Ta$_{4}$NiAl [P4/mcc], Ge$_\text{Al}$ center, 1 in every 4 substituted
functional: r2SCAN meta-GGA
substitution energy: -0.8 eV

TaNbSi3C5 [P3m1]
functional: OFR2
density of states within about 0.4 eV of the Fermi level: 0.327 states/eV per atom

(111) Hf$_{2}$Rh$_{6}$C surface [Fm$\bar{3}$m], d$_{slab}$ = 9.2 Å
functional: HSE12
remark: doubtful: it includes the strain energy of another functional's geometry
surface energy: 2.6 J/m²

YTaO4 [I41md], (100) surface, 10.4 Å film
functional: HSE06 hybrid DFT
ionization potential: 7.7 eV

RhPd, thin film exposing the (0001) face, ~9 Å slab cut parallel to the {0001} planes of the hexagonal parent structure
functional: PBEsol+SOC
work function: 5.2 eV

Mg$_{2}$Ti$_{3}$AlS$_{8}$ [R$\bar{3}$m]
functional: MS1
density of states within about 0.4 eV of the Fermi level: 0.458 states/eV per atom
spin polarisation near the Fermi level: 97.65 %
largest spin moment on one atom: 0.839 μB

TiP$_{2}$O$_{6}$F$_{2}$ [P$\bar{3}$]
functional: r²SCAN+D3(BJ)
calculated widest gap near the Fermi level: 3.615 eV
calculated gap between filled and empty levels: 3.615 eV

zinc-blende AlAs [F$\bar{4}$3m], neutral Al$_\text{As}$ center, supercell of 54 atoms
functional: r2SCAN meta-GGA
mean outward shift of the defect site's first shell of neighbours: 0.096 Å
largest shift of a host atom: 0.096 Å

(001) HfTi$_{4}$C$_{2}$N$_{3}$ surface [C2/m], d$_{slab}$ = 19.3 Å
functional: TM
remark: doubtful: it includes the strain energy of another functional's geometry
surface energy: 2.8 J/m²

MgBi$_{4}$O$_{8}$ [P$\bar{1}$]
functional: GGA-PBEsol
shear modulus (Hill average): 41.79 GPa
Young's modulus (Hill average): 108.1 GPa
Poisson's ratio (Hill average): 0.293

rock-salt InN [Fm$\bar{3}$m], Cd$_\text{In}$ center, 1 in every 16 substituted
functional: r2SCAN meta-GGA
substitution energy: 1.6 eV

NaNdSe$_{2}$ [R$\bar{3}$m]
functional: GGA-PBEsol
volume: 26 Å³ per atom

La$_{6}$As$_{3}$TeSe$_{2}$ [P$\bar{1}$]
functional: r²SCAN+SOC
density of states within about 0.4 eV of the Fermi level: 0.408 states/eV per atom

Ca$_{2}$Ga$_{2}$O$_{5}$ [Ima2], Cu$_\text{Ga}$ center (6-fold site), 1 in every 8 substituted
functional: HSE06 hybrid DFT
lattice constant a: 14.83 Å
lattice constant b: 5.534 Å
lattice constant c: 5.305 Å
mean distance from the doped site to its 6 nearest neighbours: 2.049 Å
change in volume per atom: -0.093 %

Pt$_{2}$Ni$_{2}$Cu$_{3}$Ru [I4mm]
functional: rVV10
remark: doubtful: it includes the strain energy of another functional's geometry
formation energy: 0.1 eV per atom

(001) CoNi$_{2}$Sn$_{4}$ surface [C2/m], d$_{slab}$ = 10.0 Å
functional: HSE06 hybrid DFT
density of states within about 0.2 eV of the Fermi level: 0.332 states/eV per atom

RhTe$_{6}$I$_{3}$ [R$\bar{3}$c], Ni$_\text{Rh}$ center, 1 in every 4 substituted
functional: r²SCAN+rVV10
substitution energy: 1.5 eV

ordered Sn$_{0.3125}$Ge$_{0.4375}$Si$_{0.25}$ [P3m1], Sb$_\text{Sn}$ center (next to 3 Si and 1 Sn), 1 in every 15 substituted
functional: PET-OMat-S (machine-learned potential)
substitution energy: 0.5 eV

(010) CsVO$_{3}$ surface [Pbcm], d$_{slab}$ = 6.1 Å
functional: r2SCAN meta-GGA
ionization potential: 6.2 eV

Ba$_{2}$CaRuO$_{6}$ [I4/m]
functional: HSE06 hybrid DFT
remark: not the ground state
density of states within about 0.4 eV of the Fermi level: 0.062 states/eV per atom
spin polarisation near the Fermi level: 84.33 %
largest spin moment on one atom: 1.163 μB

D022 Pd$_{3}$In, Zr$_\text{In}$ center, 1 in every 8 substituted
functional: r²SCAN+SOC
substitution energy: -1.2 eV

(100) TiNbSb surface [P4/nmm], d$_{slab}$ = 8.8 Å
functional: DFT-LDA
remark: doubtful: it includes the strain energy of another functional's geometry
surface energy: 2.0 J/m²

MnCu$_{2}$Ga [Fm$\bar{3}$m]
functional: BEEF-vdW
density of states within about 0.2 eV of the Fermi level: 0.324 states/eV per atom
mean Fermi velocity: 7.559 10⁵ m/s
spin polarisation near the Fermi level: -0.56 %
largest spin moment on one atom: 3.444 μB

BaRuP [P4/nmm], (101) surface, 14.9 Å film
functional: GGA-PBEsol
surface energy: 1.0 J/m²